DFT results

Task: estimate the hybrid DFT (HSE06) result for a (101)-oriented surface of Cu2ZnBr4 [I-42m, #121] (d_slab = 5.0 Å).
Answer: ⟨dNN⟩ 2.369 Å, separation of the film's two opposite outermost atomic planes 3.838 Å and shortest interatomic contact 2.361 Å

Q: What does DFT-PBEsol give for a neutral In vacancy (site 2 of 4) in Mg2In9Sn [P4/mmm] (24-atom cell)?
A: The average DOS within approximately ±0.4 eV of the Fermi level is 0.448 states/eV per atom.

Q: What does MACE-MPA-0 (machine-learned potential) give for Cu2P [Fm-3m]?
A: The frequency of the lowest Γ-point optical mode (negative values denote imaginary frequencies) is 135.2 cm⁻¹.

Task: estimate the DFT-PBEsol result for NbCoGe [F-43m].
Answer: CBM effective mass 0.24 mₑ

Q: What does hybrid DFT (HSE06) give for the (11-20) surface of Mg4SeTe3 [R3m] (8.9 Å film)?
A: The ⟨dNN⟩ is 2.657 Å, the separation of the film's two opposite outermost atomic planes is 7.298 Å and the shortest interatomic contact is 2.490 Å.

Q: What does DFT-PBEsol give for BaGeP2 [I-42d]?
A: The compression modulus is 51 GPa.

Q: What does DFT (r2SCAN) give for a (100)-oriented surface of beta-lanthanum disulphide (d_slab = 12.1 Å)?
A: The theoretical Eg is 0.84 eV.

Q: What does r2SCAN+D3(BJ)-ATM give for the Rh_{Mg} defect in B1 magnesia (on 1 of 27 sublattice sites)?
A: The ΔE_sub is 6.01 eV.